Computed values

Within PBE, In₃Sc₂YN₆ (C2/m, monoclinic) (remark: doubtful) is found to have a conduction-band effective mass of 0.22 mₑ. W₄Nb (Fmmm, orthorhombic) was studied in PBEsol, where its calculated energy gap equals 0.00 eV. Within PBE, Ag₂GeO₂ (C2/c, monoclinic) (+2% uniaxial strain along [001]) is found to have a calculated smallest direct gap of 1.546 eV. Within r2SCAN, TlAgSe₂ (I-4m2, tetragonal) (on the lattice of AgTlTe2) is found to have a DOS near EF (about ±0.2 eV) of 0.603 states/eV per atom and an avg. Fermi velocity vF of 4.903 10⁵ m/s. MoSeTe (P63mc) was studied in r2SCAN (remark: doubtful: it includes the strain energy of another functional's geometry), where its ΔEf equals -0.50 eV atom⁻¹. Within rev-vdW-DF2, ordered W₀.₇₅Mo₀.₂₅S₂ (Pmm2, orthorhombic) (remark: doubtful) is found to have a conduction-band effective mass of 0.61 mₑ. Li2Si (R-3m) (-2% uniaxial strain along [0001]) was studied in PBE, where its DOS near EF (about ±0.2 eV) equals 0.192 states/eV per atom. Within PBEsol, AlGaAsSb (Pmm2, orthorhombic) is found to have a frequency of the lowest Γ-point optical mode (negative values denote imaginary frequencies) of 62.62 1/cm. rutile cupric fluoride (P4₂/mnm, tetragonal) was studied in PBE, where its net magnetic moment μ equals 0.00 μB/atom. Within PET-OMat-S (machine-learned potential), a two-dimensional (2D) nanosheet of WTaS₄ (+2.4% biaxial strain in its plane) is found to have a frequency of the lowest Γ-point optical mode (negative values denote imaginary frequencies) of 109.1 1/cm. VAlO3 (R-3) (-4.5% biaxial strain in the (0001) plane) was studied in PBE, where its DOS near EF (about ±0.2 eV) equals 0.343 states/eV per atom, its spin polarisation near the Fermi level equals -88.93 % and its highest spin magnetic moment among all atomic sites equals 0.783 Bohr magnetons. CuGaS2 (P3m1) was studied in LDA, where its DOS near EF (about ±0.2 eV) equals 0.136 states/eV per atom. PbSiCS (R3m, rhombohedral) (at 2 GPa) was studied in r2SCAN, where its lattice constant a equals 3.531 Å, its cell length c equals 23.54 Å, its ρ equals 5.475 g/cm3, its mean nearest-neighbour distance equals 2.016 Å and its average distance from the S site to its 3 nearest neighbors equals 2.328 Å. CuAgCd (Imma, orthorhombic) (+1% biaxial strain in the (010) plane) was studied in PBEsol, where its DOS near EF (about ±0.2 eV) equals 0.350 states/eV per atom, its energy difference ΔE with respect to the unstrained lattice equals 1.071 meV atom⁻¹ and its ⟨σ∥⟩ (tension positive) equals 1.038 GPa. Within PBEsol, Pb₂CGe (P3m1, trigonal) is found to have a mean atomic volume of 24.5 Å³/atom. Within PBE, TiCoGa5 (P4/mmm) is found to have a mean atomic volume of 15.5 Å³/atom. Within PBE+rVV10L, Mo₃WS₆Se₂ (Pmm2, orthorhombic) (remark: doubtful: it includes the strain energy of another functional's geometry) is found to have a ΔEf of -0.87 eV atom⁻¹. SnLiTeSe (R3m, rhombohedral) was studied in PET-OMat-S (machine-learned potential), where its ΔEf equals -0.60 eV atom⁻¹. VTi₂TaSi₄ (Pmm2, orthorhombic) was studied in PBE, where its ΔEf equals -0.39 eV atom⁻¹. HfAl₂SrO₆ (P4/mmm, tetragonal) was studied in r2SCAN, where its ρ equals 6.959 g/cm3, its mean nearest-neighbour distance equals 1.971 Å, its lattice constant a equals 3.674 Å, its cell length c equals 7.353 Å and its average distance from the Sr site to its 12 nearest neighbors equals 2.719 Å. Within PBEsol, bcc wolfram is found to have a bulk elastic modulus of 323 GPa. In experiments on W (Im-3m), the bulk modulus is 310.6 GPa (bcc, 298 K). Ga₄SrBaTe₈ (C2, monoclinic) (+0.75% uniaxial strain along [001]) was studied in LDA (remark: doubtful: the gap is so narrow that the bands may be crossed or inverted), where its calculated smallest direct gap equals 0.502 eV. Al₃PAsSb (Cm, monoclinic) was studied in PBEsol (remark: doubtful), where its low-frequency dielectric constant equals 12.1. Within PBEsol, Pt2CuIn (P4/mmm) is found to have a C13 of 167.2 GPa, a C33 of 258.7 GPa, a C44 of 83.42 GPa, a polarization-averaged intraband plasma energy of 5.052 eV, an intraband plasma frequency ωp (E ∥ ab) of 4.491 eV and a c-axis unscreened plasma energy of 6.019 eV.